First-principles data

| Formula | Symmetry | System | Functional | Theoretical band gap [eV] |
|---|---|---|---|---|
| rhombohedral scandium aluminum nitride Sc<sub>3</sub>Al<sub>2</sub>N<sub>5</sub> | R-3m | +3% biaxial strain in the (0001) plane, other dimensions held | GW (G0W0@r2SCAN) | 1.7 |